oxidative addition reaction RhCl(CO) + CH₄ → RhH(CH₃)Cl(CO) in the gas phase by transition-state theory with Eckart tunneling on PBE0-D3(BJ)//ωB97X-D3(BJ) (remark: the same calculation in ωB97M-V missed its lab check on rates; needs a change of spin, so may be far slower; may be far slower at low pressure) -> decadic logarithm of the infinite-pressure rate coefficient in cm³ s⁻¹ molecule⁻¹ for the singlet route at 100 °C -12.8, decadic logarithm of the infinite-pressure rate coefficient in cm³ s⁻¹ molecule⁻¹ for the singlet route at 200 °C -12.7, decadic logarithm of the infinite-pressure rate coefficient in cm³ s⁻¹ molecule⁻¹ for the singlet route at 300 °C -12.5, decadic logarithm of the infinite-pressure rate coefficient in cm³ s⁻¹ molecule⁻¹ for the singlet route at 400 °C -12.4
gas-phase reaction MoOF4 + SiH(OSiH3)3 → MoH(OSi(OSiH3)3)F4, second reactant: a molecular model of a hydride; surface modeled: silica by transition-state theory with Eckart tunneling on ωB97M-V//ωB97X-D3(BJ) (remark: not checked against measurements) -> common logarithm of the high-pressure limiting rate coefficient in cm³ molecule⁻¹ s⁻¹ at 100 °C -32.7, common logarithm of the high-pressure limiting rate coefficient in cm³ molecule⁻¹ s⁻¹ at 200 °C -29.0, common logarithm of the high-pressure limiting rate coefficient in cm³ molecule⁻¹ s⁻¹ at 300 °C -26.6, common logarithm of the high-pressure limiting rate coefficient in cm³ molecule⁻¹ s⁻¹ at 400 °C -24.9